{"compound": "WTa15", "space_group": "Pm-3m, No. 221", "system": "Zr(Ta) (site 1 of 4), substitution level 1/30", "method": "r²SCAN+SOC", "ΔE_sub [eV]": 0.48}
{"compound": "LiSbF6", "space_group": "R-3", "system": "Hg substituting for Li, 1 in 4", "method": "PET-OMat-S (machine-learned potential)", "ΔE_sub [eV]": 5.12}
{"compound": "tetragonal perovskite lead(II) titanate", "system": "Sc(Pb), substitution level 1/8", "method": "DFT (PBEsol)", "remark": "doubtful", "ΔE_sub [eV]": -3.69}
{"compound": "B2 RuAl", "system": "Bi substituting for Al, 1 in 16", "method": "DFT (PBEsol)", "ΔE_sub [eV]": 2.66}
{"compound": "Ir3YB2", "space_group": "P6/mmm, No. 191", "system": "S(B), substitution level 1/12", "method": "OFR2", "ΔE_sub [eV]": 1.29}
{"compound": "Sc3HfPd4", "space_group": "R-3m", "system": "Zr substituting for Hf, 1 in 4", "method": "DFT (PBEsol)", "ΔE_sub [eV]": 0.08}
{"compound": "Pb4SSe2Te", "space_group": "P2/m", "system": "Sb substituting for Te, 1 in 4", "method": "DFT-LDA", "remark": "doubtful", "ΔE_sub [eV]": 1.05}
{"compound": "Hg5ZnS3Se3", "space_group": "P3m1", "system": "Sb substituting for Se (site 1 of 3), 1 in 9", "method": "r²SCAN+D3(BJ)+SOC", "remark": "doubtful: it includes the strain energy of another functional's geometry", "ΔE_sub [eV]": 1.36}
{"compound": "HgTlAsS3", "space_group": "Cmce, No. 64", "system": "Ga(Hg), substitution level 1/4", "method": "r2SCAN meta-GGA", "ΔE_sub [eV]": -0.41}
{"compound": "Al4Cu3Ru", "space_group": "P4/mmm, No. 123", "system": "In(Al), substitution level 1/16", "method": "rev-vdW-DF2", "remark": "doubtful: it includes the strain energy of another functional's geometry", "ΔE_sub [eV]": 1.27}
{"compound": "Cu2NaK3P2", "space_group": "Pm, No. 6", "system": "Ba(K) (site 2 of 3), substitution level 1/12", "method": "AM05", "remark": "doubtful: it includes the strain energy of another functional's geometry", "ΔE_sub [eV]": -0.31}
{"compound": "Ba2BiNbO6", "space_group": "C2/c", "system": "Ca substituting for Ba (site 2 of 2), 1 in 8", "method": "DFT (PBEsol)", "ΔE_sub [eV]": 0.25}
{"compound": "SnGe12Si3", "space_group": "Pm, No. 6", "system": "Al(Ge) (site 12 of 12), substitution level 1/24", "method": "DFT-LDA", "remark": "doubtful: it includes the strain energy of another functional's geometry", "ΔE_sub [eV]": 0.39}
{"compound": "trigermanium tetranitride", "space_group": "I4_1/amd, No. 141", "system": "Ru(Ge) (6-fold site), substitution level 1/12", "method": "r²SCAN+rVV10", "ΔE_sub [eV]": 1.54}
{"compound": "HfSSe", "space_group": "P1, No. 1", "system": "Sb(Se) (site 1 of 5), substitution level 1/10", "method": "DFT (PBEsol)", "remark": "doubtful: it includes the strain energy of another functional's geometry", "ΔE_sub [eV]": 2.44}
{"compound": "Sn4HfSe10", "space_group": "C2/m, No. 12", "system": "Sb(Se) (site 4 of 5), substitution level 1/20", "method": "SG4", "remark": "doubtful: it includes the strain energy of another functional's geometry", "ΔE_sub [eV]": 1.36}